First-principles data

HSE06 on r2SCAN geometries run on Ga-Zn-O in the amorphous phase (Ga:Zn at. ratio 1:1), Zn atom (bonded to 4 O; 3.96 Å from the defect) at an O vacancy (charge 0; the missing O was bonded to 2 Ga and 1 Zn; nearest metals Ga at 1.4 Å, Zn at 1.9 Å, Ga at 2.0 Å, Ga at 3.3 Å and Ga at 3.4 Å) (remark: such values missed their lab check; a learned potential made the glass) finished: quadrupole coupling C_Q of ⁶⁷Zn = -26.8 MHz